Simulation summary

## dehydrated amorphous SiO2 with 1.4 free OH groups per nm² and strained, exposed Si atoms, MoCl5 adsorbed on a full inhibitor layer of aniline (bound by aniline → C6H6N* + H*; 1.4 per nm²), A = 1.45 nm², P = 10 Pa
transition-state theory on optB88-vdW//r2SCAN+rVV10 results
remark: not checked against measurements; one patch of a glass that a learned potential made; the slab has a lower form; with estimated vibrations
log10 θ_eq of the intact molecule at 400 °C, neglecting reactions: -5.2